Compound	System	Theory	Remark	Average initial-state O 1s BE shift vs. the same atoms in the defect-free cell [eV]
a-InGaZnO$_{4}$ (low density, 4.75 g/cc)	12 non-hydroxyl O atoms (those within 4 Å of the defect) at interstitial H (charge -1; as a hydroxyl; nearest metals Ga at 2.4 Å, Zn at 2.7 Å, In at 2.7 Å, In at 2.9 Å and Ga at 2.9 Å)	r²SCAN	not checked against measurements; a learned potential made the glass; it may ionize in a larger cell; metals trap two of the electrons, and in HSE06 such forms are almost never as stable as charge +1; without the cell's charged background, about 0.2 eV higher per unit of positive charge	-0.21